Formula; Functional; DOS within ~0.4 eV of EF [states/eV per atom]; max. atomic spin moment ms [Bohr magnetons]
L12 NiPt3; SCAN; 1.056; 1.073